First-principles data

Formula  Symmetry  Theory  Result
Nb₃TaS₆  P6₃22  r²SCAN  n-type DOS effective mass 1.6 m0; effective DOS Nc (T = 300 K) 5e+19 per cm³; splitting between the lowest CB and the next like-spin CB 0.31 eV; hole effective mass 1.0 m0; density of states effective mass of holes 1.2 m0; VB effective density of states at room temperature 3.1e+19 per cm³
AlAgCsF₆  Pnma  r²SCAN  single-crystal elastic constant C44 5.3 GPa; single-crystal elastic constant C55 17.6 GPa; single-crystal elastic constant C66 6.3 GPa
Sn₇In₂  P3̄1m  r²SCAN  interband imaginary permittivity ε″ at 3 eV 8.3; interband imaginary permittivity ε″ at 5 eV 1.3
Sr₂OCN₂  R3̄m  r²SCAN  carbon 2p occupation number per atom 1.9; occupied C 2p band center relative to the valence band maximum -4.33 eV; oxygen 2p occupation number per atom 5.4; occupied O 2p band center relative to the valence band maximum -1.11 eV; nitrogen 2p occupation number per atom 4.1; occupied N 2p band center relative to the valence band maximum -2.66 eV
MgCu₂Si₄O₁₂  P1̄  r²SCAN  electric field gradient Vzz at Cu -17.9 ×10²¹ V/m²; electric field gradient asymmetry η at the copper nucleus 0.04; magnitude of the Cu quadrupole coupling constant 95.0 MHz; highest Cu NQR frequency 47.5 MHz; electric field gradient Vzz at Mg -2.13 ×10²¹ V/m²; electric field gradient asymmetry η at the magnesium nucleus 0.95
Zn₄CuLa₂Ge₃  P4̄m2  r²SCAN  volumetric mass density 7.15 g cm⁻³
Ni3Zn2As  R-3m  r²SCAN  optical reflectivity R at 450 nm 48 %; optical reflectivity R at 550 nm 54 %; optical reflectivity R at 633 nm 58 %; optical reflectivity R at 650 nm 59 %
IrCo₆Fe₅  Cmmm  r²SCAN  Drude plasma energy ħΩ_p 4.81 eV; square root of the mean-square Fermi velocity 4.46 ×10⁵ m/s; ρ0 × λ 12.4 ×10⁻¹⁶ Ω m²; minimum plasma frequency 3.86 eV; highest plasma frequency ωp in any direction 5.53 eV; best-axis ρλ 9.75 ×10⁻¹⁶ Ω m²